First-principles data

[the Bethe-Salpeter equation (on r2SCAN's bands)] BPH₄ [#144]: binding energy of the lowest singlet exciton by the Bethe-Salpeter equation = 1.451 eV, height of the first bright exciton above the lowest singlet = 0.000 meV, separation of the lowest singlet from the first that isn't dark = 0.000 meV, total oscillator strength of the first bright exciton = 2.96 per nm³, best-polarised oscillator strength of the first bright exciton = 8.9 per nm³, height of the lowest singlet exciton above the lowest triplet = 401.6 meV